SiO<sub>2</sub> film on the Si(111) substrate, Si atom (bonded to 3 O at 1.61 to 1.63 Å and 1 Si at 2.48 Å; 1.2 Å from the defect's centre; 2.1 Å into the amorphous SiO2 from the interface) at an O vacancy (charge 0; 1.0 Å into the amorphous SiO2 from the interface) in a stack / PBEsol ΔSCF on HSE06 geometries (remark: atoms' shifts narrowly missed their lab check; one small model of the interface; the frozen core made Si's shifts 12% too large in test molecules) / Si 2p binding energy shift with respect to the same atom without the defect: -0.68 eV / Si 2p core-level shift in the initial-state approximation, with respect to the same atom in the absence of the defect: 0.15 eV / contribution of final-state screening to the silicon 2p XPS shift compared with the same atom without the defect: -0.83 eV
dissociation step *CH<sub>3</sub>N(CH<sub>3</sub>)CH<sub>2</sub>CH<sub>2</sub>N(CH<sub>2</sub>)CH<sub>2</sub> → *CH<sub>3</sub>N(CH<sub>3</sub>)CH<sub>2</sub>CH<sub>2</sub>NCH<sub>2</sub> + *CH<sub>2</sub> on the (110) facet of CoSi<sub>2</sub> terminated by both Co and Si / rev-vdW-DF2 / C-N bond length in the transition state (breaking bond): 2.07 Å / modulus of the imaginary harmonic frequency of the transition structure on a rigid slab: 428 cm-1 / net adsorbate charge at the transition state from Bader analysis: -1.36 e / ZPE difference between transition state and initial state: -0.09 eV
bare (-111) surface of monoclinic ZrO<sub>2</sub>, C atom (in C3H10NSi; bonded to 3 H and Si; one of 3 alike) of reacted SiMe3(NHSiMe3) (split into C3H9Si (on O) and C3H10NSi (on Zr)), surface coverage 0.75 nm⁻² / HSE06 ΔSCF on r2SCAN+rVV10 geometries (remark: not checked against measurements; other products may be lower) / core-level C 1s binding-energy shift (relative to C bonded to 3 H and Si in gaseous SiMe3(NHSiMe3)): -0.45 eV
α-cristobalite SiO2(101) with 4.9 single silanols per nm², band of the antisymmetric N-C stretch of CH3 bonded to N (mixed with the rock of CH3 bonded to N; the lower in wavenumber of 2 such; one mode per cell) at the reacting site after the step O-HfCl3* + Me2NNH2 → O-HfCl2(NHNMe2)* + HCl (earlier: HfCl4 binds at O-H and loses Cl as HCl), 1.6 nm² cell / r2SCAN+rVV10 (remark: the product may have lower forms) / d<sub>avg</sub> of the bonds involved in the stretching mode: 1.469 Å / Cartesian interatomic force constant along the bond: 17.7 eV/Å² / band composition (share of the assigned motion): 49 %
amorphous-phase In<sub>2</sub>O<sub>3</sub>, O atom (of those within 4 Å) whose 1s level changes most at an O vacancy holding one H (charge +1) / r2SCAN ΔSCF (remark: not checked against measurements; a learned potential made the glass; without the cell's charged background, about 0.2 eV higher per unit of positive charge; some sites include a lasting rearrangement of the glass) / mean O 1s binding energy of 21 sites minus that of all O atoms in the defect-free film: 0.06 eV / O 1s core-level binding energy shift relative to the O average in the defect-free film (minimum over 21 sites): -0.40 eV / highest of 21 site-resolved oxygen 1s binding-energy shifts, with the oxygen mean in the defect-free film taken as zero: 0.72 eV / mean O 1s core-level binding-energy shift over the 10 sites bonded to 3 In (relative to the O mean in the defect-free film): -0.08 eV / mean O 1s core-level binding-energy shift over the 11 sites bonded to 4 In (relative to the O mean in the defect-free film): 0.20 eV
cubic ZnS in F-43m, #216, Cl_S substitutional defect at a 30° Shockley partial with Zn core, Burgers vector 1/6⟨112⟩, line along ⟨110⟩, glide plane (111), core structure: glide set, unreconstructed, one defect per 15.2 Å of line / dielectric-dependent r2SCAN hybrid on r2SCAN geometries (remark: the same calculation in r2SCAN missed its lab check in Si; only the best place tried, as it's hardly bound or is repelled; includes the potential of a charged line, which depends on the cell) / defect–dislocation interaction energy at defect charge q = +1, with attraction counted as positive: -0.29 eV
Al(C<sub>2</sub>H<sub>5</sub>)<sub>2</sub>–aminoalkoxide bond scission, Al(C<sub>2</sub>H<sub>5</sub>)<sub>2</sub>(dmap)* → Al(C<sub>2</sub>H<sub>5</sub>)<sub>2</sub>* + dmap*, on the aluminum-terminated NiAl(100) surface, dmap: 1-dimethylamino-2-propoxide / harmonic transition-state theory on optB88-vdW//rev-vdW-DF2 (remark: the same calculation in rev-vdW-DF2 missed its lab check on barriers) / decadic logarithm of the forward rate coefficient in s⁻¹ at 200 °C: 9.2 / decadic logarithm of the forward rate coefficient in s⁻¹ at 300 °C: 9.9 / decadic logarithm of the forward rate coefficient in s⁻¹ at 400 °C: 10.4 / log₁₀(k_−1/s⁻¹), reverse step, per site with θ = 1 for each reacting adsorbate, T = 300 °C: 7.0 / base-10 logarithm of the reactive sticking coefficient at 300 °C: 0.0
amorphous In-Ga-O with In:Ga = 1:2, In atom (bonded to 5 O at 2.09 to 2.19 Å), pristine structure from quench run 8 / LAK on r2SCAN geometries (remark: such values missed their lab check, which had only other elements; a learned potential made the glass) / ¹¹⁵In nuclear quadrupole coupling constant (C_Q): 66 MHz
initially clean GaN(10-10) with 9.1 adsorbed HBr molecules per nm², reaction HBr(g) → HBr(surface, split or whole), lateral cell area of 0.99 nm² / HSE06//r2SCAN+rVV10 (remark: not checked against measurements; a rebuilt layer, which a real surface needn't reach) / cumulative average reaction energy up to this coverage, starting from zero: -2.03 eV / mean energy of reaction for raising the coverage from 6.1 per nm² to this value: -0.64 eV
amorphous Ga2O3, reaction Ga-O + H2S → Ga-SH + H-O of one molecule with one Ga-O bond, at one 2.01 Å bond picked as typical, with the attacked Ga bonded to 6 O, and the leaving O to 3 Ga at angles of 107° and 131° to the bond, at the transition state / r2SCAN+rVV10 (remark: a learned potential made the glass; other bonds change too) / imaginary vibrational frequency with the remaining glass atoms frozen: 411 cm-1 / Ga–O distance for the scissile bond (attacked to departing atom): 3.71 Å / distance between the attacked Ga and the S of the molecule: 2.58 Å / internuclear distance r from the transferred H to the S of the attacking molecule: 1.38 Å / leaving O–transferred H separation: 1.66 Å
N penetration into Rh(100), 10.4 N/nm² (6/cell), weakest-bound adatom, surface → subsurface (≤ 2.15 Å deep), most stable site of each, rest on the surface / RPBE + harmonic transition-state theory on rescaled rev-vdW-DF2 geometries and vibrations (remark: not checked against measurements; metastable, as a structure with two adatoms bonded lies lower; a lower route may have been missed) / log10 k (k in s⁻¹) at 200 °C: 5.3 / log10 k (k in s⁻¹) at 300 °C: 6.6 / log10 k (k in s⁻¹) at 400 °C: 7.6
vitreous La<sub>2</sub>Si<sub>2</sub>O<sub>7</sub>, reaction La-O + CH3OH → La-OCH3 + H-O of one molecule with one La-O bond, one bond selected for low TS and product energies, r = 2.16 Å, CN(attacked La) = 6 O, CN(leaving O) = 3 La, angles to the bond at the leaving atom 127° and 138° / r2SCAN on r2SCAN+rVV10 geometries (remark: not checked against measurements; a learned potential made the glass; other bonds change too; the search is unsure in glasses with a metal; the starting state may be no true minimum) / encounter complex energy relative to the infinitely separated molecule and glass: -0.60 eV
amorphous In-Zn-O with In:Zn = 1:2, Zn atom (bonded to 4 O; to 5 O without the defect; 3.58 Å from the defect) at an O vacancy holding two H (charge 0; as two H on metals; the missing O was bonded to 2 In and 1 Zn; nearest metals Zn at 1.8 Å, In at 1.9 Å, In at 2.4 Å, In at 3.1 Å and Zn at 3.6 Å) / LAK on r2SCAN geometries (remark: such values missed their lab check; a learned potential made the glass) / C_Q(⁶⁷Zn): -17.7 MHz
monoclinic Al<sub>3</sub>YN<sub>4</sub> in Cm, #8, Y-site K (KY), ordered alloy / DFT-HSE06 (remark: this charge state isn't settled) / d<sub>NN</sub>(K–N) at q = 0: 2.28 Å / off-center displacement of K (charge state 0): 0.26 Å / d<sub>NN</sub>(K–N) at q = -1: 2.27 Å / off-center displacement of K (charge state -1): 0.21 Å / d<sub>NN</sub>(K–N) at q = -2: 2.33 Å / off-center displacement of K (charge state -2): 0.09 Å
AlAs, vacancy-Be pair (VAs–BeAl), charge state +2 / DFT-r2SCAN (remark: such values missed their lab check; one k-point can split like atoms by about 0.3 eV) / initial-state As 3d core-level shift (CLS) in binding energy vs. pristine bulk, mean over 3 atoms 2.8 Å from the defect centre: 0.36 eV / initial-state As 3d core-level shift (CLS) in binding energy vs. pristine bulk, mean over 2 atoms 4.3 Å from the defect centre: 0.77 eV / initial-state As 3d core-level shift (CLS) in binding energy vs. pristine bulk, mean over 3 atoms 5.4 Å from the defect centre: 0.82 eV
Si<sub>0.5</sub>Ge<sub>0.5</sub>(100)-(2×1) slab whose dimer atoms each carry one H, reaction Si-H* + SiH2(NEt2)2 → Si-SiH2(NEt2)* + HNEt2 (ligand exchange on a hydrogen-ended surface), 1.22 nm² slab cell / ωB97M-V//r2SCAN+rVV10 (remark: not checked against measurements; a higher saddle may lie on the way; a lower path may exist; one random arrangement of the alloy; the by-product is still bonded; the saddle covers only part of the step) / activation energy of the reverse reaction starting from the adsorbed products: 0.36 eV
Ge, P-In pair (PGe–InGe), defect charge 0, lattice constants taken from experiment / DFT-r2SCAN / mean QTAIM charge q(Ge) of 3 atoms 3.0 Å from the centre of the defect: 0.17 e / mean QTAIM charge q(Ge) of 3 atoms 3.2 Å from the centre of the defect: -0.13 e / mean QTAIM charge q(Ge) of 5 atoms 4.1 Å from the centre of the defect: 0.00 e / mean QTAIM charge q(Ge) of 3 atoms 5.0 Å from the centre of the defect: 0.00 e
an In vacancy near the interface of Al2O3 on In-terminated InP(001), 0.2 Å into the InP from interface 1, the upper cation-terminated (001) face of InP against Al2O3, at a site bonded to 3 O + 2 P, Fermi level at the VBM of InP, against tetragonal In / DFT-HSE06 (remark: one site in one model; not converged with the cell's size; a hybrid's energy for a metal is a doubtful reference; not checked against measurements) / formation energy for a defect charge of -3: 6.56 eV
Al8SbAs7 in F-43m, Zn on Al's site, an ordered alloy, on the 16e site with 3 As + 1 Sb neighbours at a mean 2.49 Å / DFT-HSE06 / d<sub>NN</sub>(Zn–As) at q = 0: 2.42 Å / off-center displacement of Zn (charge state 0): 0.16 Å / d<sub>NN</sub>(Zn–As) at q = -1: 2.46 Å / off-center displacement of Zn (charge state -1): 0.04 Å
reaction Ru(acac)2(CO)2* + O* → Ru(CH3C(O)CHC(CH2)O)(acac)(CO)2* + OH* on Ru(10-11), acac: acetylacetonate / harmonic transition-state theory on optB88-vdW//rev-vdW-DF2 (remark: the same calculation in rev-vdW-DF2 missed its lab check on barriers) / base-10 logarithm of the per-site forward rate constant in s⁻¹ at 200 °C and unit coverages: 1.7 / base-10 logarithm of the per-site forward rate constant in s⁻¹ at 300 °C and unit coverages: 3.7 / base-10 logarithm of the per-site forward rate constant in s⁻¹ at 400 °C and unit coverages: 5.1 / log₁₀(k_−1/s⁻¹), reverse step, per site with θ = 1 for each reacting adsorbate, T = 300 °C: 0.3
reaction of Hf(OH)<sub>3</sub>(OHf(OH)<sub>3</sub>) with NH<sub>3</sub> in water to yield Hf(OH)<sub>3</sub>(NH<sub>2</sub>) and Hf(OH)<sub>4</sub>, 1 mol dm⁻³ in pure water, undissociated forms, no explicit solvent / DLPNO-CCSD(T)/CBS//B3LYP-D4 plus ωB97M-V/SMD solvation (remark: checked against only a few measurements) / G(products) − G(reactants) at 25 °C: 84.1 kJ mol⁻¹
α-Al<sub>2</sub>O<sub>3</sub>, Zn-C pair (ZnAl–CO), charge 0, spin 1/2, about C1 symmetry, nucleus: Al with 6 O at 1.83 to 1.98 Å, 2.89 Å from the atom with the most spin / DD-PBE0 on HSE06 geometries (remark: this charge is never the stable one; the isotropic part lacks core polarization) / a<sub>iso</sub>(²⁷Al): 18.8 MHz / axial part b of the aluminum-27 hyperfine interaction (A∥ = A<sub>iso</sub> + 2b): 1.64 MHz
hydrogen abstraction from HCOOH* by iPr-amd* yielding HCOO* and HiPr-amd* on the (0001) surface of cobalt, HiPr-amd: N,N'-diisopropylacetamidine, iPr-amd: N,N'-diisopropylacetamidinate / r2SCAN+rVV10//rev-vdW-DF2 (remark: the same calculation in rev-vdW-DF2 missed its lab check) / energy barrier measured from the isolated adsorbed reactants: 0.38 eV
single Zr adatom on clean NiSi(010) (Pnma setting with b as the shortest axis) / r2SCAN+rVV10 (remark: this method missed its lab check on metal adatoms; the thin slab distorts; the surface is metastable, as it has a lower form; one such structure, met by chance) / E<sub>ad</sub> from the free atom, after surface incorporation or rearrangement: -7.192 eV